DFT results

Cl2 on fluorinated bixbyite Y2O3(111) (3.1 bridging F/nm²), coverage 0.52 per nm², reacted: split into Cl (on Y) and Cl (on O), 1 Cl-Cl bond opened by r²SCAN+rVV10 (remark: not checked against measurements; other products may be lower) => E_ads for reactive adsorption from the gas phase (negative if exothermic) -2.19 eV
monoclinic zirconium oxide (space group P21/c), Pt-for-Zr substitution, total magnetic moment 1 μB for q = -1 and 0 μB for q = -2, metastable configuration at q = -1 by DFT-HSE06 (remark: one charge is never the lowest (negative U); the host also self-traps holes; from an extrapolated curve; such barriers missed their lab check, and real ones can be far lower) => classical barrier to hole trapping by the defect in charge state -2, from configuration-coordinate curves 0.46 eV
amorphous In-Zn-O with In:Zn = 1:1, O atom (bonded to 1 In and 2 Zn; to 2 In and 2 Zn without the defect; 3.62 Å from the defect) at interstitial H (charge -1; as H on metal; nearest metals In at 1.9 Å, Zn at 2.0 Å, In at 2.2 Å, In at 3.0 Å and In at 3.4 Å) by HSE06 on r²SCAN geometries (remark: such values missed their lab check; a learned potential made the glass; usually not the lowest form at this charge; includes a lasting rearrangement of the glass) => electric quadrupole coupling constant C_Q of the O-17 nucleus -2.33 MHz
diffusion of the pair of substitutional Ti and a vacancy on Al sites along the (211) twin boundary in θ-CuAl2 by DFT-PBEsol (remark: not checked against measurements) => segregation energy referenced to the identical defect in bulk CuAl2 (negative values favor segregation) -0.30 eV
fluorinated monoclinic HfO2(-111) surface (18.3 F/nm²), N atom (bonded to H, N and C) of intact adsorbed benzotriazole, surface concentration Γ = 0.76 nm⁻² by HSE06 ΔSCF on r²SCAN+rVV10 geometries (remark: not checked against measurements; the surface is metastable, as it has a lower form; a bond of the surface opens) => core-level N 1s binding-energy shift (relative to N bonded to H, C and N in gaseous benzotriazole) 1.62 eV
amorphous In-Ga-Zn-O (In:Ga:Zn = 4:2:3), O atom (bonded to 1 Ga and 2 Zn; 2.89 Å from the defect) at an O vacancy (charge 0; the missing O was bonded to 2 In and 1 Zn; nearest metals In at 1.8 Å, Zn at 2.0 Å, In at 2.1 Å, In at 3.5 Å and Ga at 3.5 Å) by LAK on r²SCAN geometries (remark: such values missed their lab check; a learned potential made the glass; the sign means little, as η is near 1) => electric quadrupole coupling constant C_Q of the O-17 nucleus 3.53 MHz
CN* on CHC-precovered Ir(211), 3.7 CHC nm⁻², supercell area of 1.09 nm² by optB88-vdW//rev-vdW-DF2 (remark: the same calculation in rev-vdW-DF2 missed its lab check on clean surfaces; the search may have missed a lower arrangement of the layer) => formation energy (gas-phase references: CH4, NH3, H2) 2.00 eV, E_ads − E_ads(clean surface), positive if weaker 0.34 eV
clean Ag(100) surface after uptake of 6.0 F atoms/nm², reaction F(g) → F(surface), 1.33 nm² supercell by rev-vdW-DF2//r²SCAN+rVV10 (remark: r2SCAN+rVV10 missed its lab check) => mean energy of reaction for building up this coverage from zero -3.77 eV
one Hf atom on a free-standing 1H-MoTe2 monolayer with a top-bottom Te vacancy pair at the closest possible separation, at the site of strongest binding by r²SCAN+rVV10 (remark: at its deepest site the atom has taken the place of one Mo, which it pushed off) => vertical distance from the sheet midplane 0.00 Å, electrons lost by Hf according to Bader charge analysis 1.35 e, m_Hirshfeld(Hf) 0.18 μB, total spin moment of the cell 2 μB, minimum Hf–Mo distance 2.66 Å, minimum Hf–Te distance 2.98 Å
W(NtBu)2(NMe2)2 adsorbed on α-cristobalite SiO2(101) with 4.9 F per nm², coverage 0.61 per nm², intact by ωB97M-V//r²SCAN+rVV10 (remark: not checked against measurements) => Ead (negative values indicate attraction to the surface) -0.73 eV
amorphous In-Ga-Zn-O (In:Ga:Zn = 5:1:6), In atom (bonded to 5 O; 3.47 Å from the defect) at interstitial H (charge -1; as H on metal; nearest metals Zn at 1.6 Å, In at 2.0 Å, In at 3.3 Å, In at 3.3 Å and Zn at 3.4 Å) by DFT-r2SCAN (remark: not checked against measurements; a learned potential made the glass; usually not the lowest form at this charge; without the cell's charged background, about 0.2 eV higher per unit of positive charge; with the core hole its sign may differ) => initial-state In 1s core-level binding energy shift relative to the In average in the defect-free film -0.05 eV, initial-state chemical shift of the In 1s XPS binding energy from the same atom's defect-free value 0.11 eV
m-HfO2(001) with TiN(111) top and bottom electrodes, O atom (bonded to 3 Hf at 2.01 to 2.12 Å; 2.4 Å from the defect's centre; 3.2 Å into the monoclinic HfO2(001) from the electrode's outer plane) at interstitial H (0.9 Å outside the electrode's outer plane) in a stack by PBEsol ΔSCF on r²SCAN geometries (remark: atoms' shifts narrowly missed their lab check; one small model of the interface; the shift's zero is unsure by a few tenths of an eV) => O 1s CLS vs. the average BE 3–5.5 Å from the metal in defect-free m-HfO2(001) -0.19 eV, initial-state term of ΔEB(O 1s) relative to the mean EB at 3–5.5 Å from the metal in defect-free monoclinic HfO2(001) -0.18 eV, final-state term of ΔEB(O 1s) relative to the mean EB at 3–5.5 Å from the metal in defect-free monoclinic HfO2(001) -0.01 eV
interstitial F at the (011) twin boundary in C54 TiSi2, one solute atom per 1.13 nm², with a the shortest axis and c the longest by DFT-PBEsol (remark: not checked against measurements; the fracture surfaces are metastable; may depend strongly on the coverage) => change in Griffith work of interfacial separation per solute atom (Rice-Wang, negative if embrittling), solute kept at the site where cleavage finds it -3.61 eV
4H-SiC (space group P63mc), Mg on Si's site next to Mg on Si's site, on the quasi-cubic site of Si and the quasi-cubic site of Si, net spin 2 μB at charge -2 and 1 μB at charge -3 by HISS + one-dimensional multiphonon theory with HSE06 coupling (remark: the spin is unsure; the pair isn't bound at some charges; from an extrapolated curve; other routes probably dominate; such values missed their lab check badly, and real capture can be far faster) => hole capture cross section by direct multiphonon emission at room temperature for the defect in charge state -3 2.4e-18 cm²
α-quartz germanium oxide (space group P3121), N-for-O substitution, N↑ − N↓ equivalent to 2 μB at q = +1 and 1 μB at q = 0 by DD-r²SCAN (remark: the same atoms are lower as another defect) => ΔQ in the one-dimensional configuration coordinate diagram (+1/0) 4.09 amu^½ Å, largest atom displacement on changing charge state, +1/0 0.39 Å
gas-phase dissociative ionization e⁻ + SiCl2(NMe2) → SiCl2 + NMe2⁺ (rearranged) + 2 e⁻ by r²SCAN-D4//ωB97X-D3(BJ) (remark: not checked against measurements) => thermochemical reaction threshold ΔE(0 K) 8.32 eV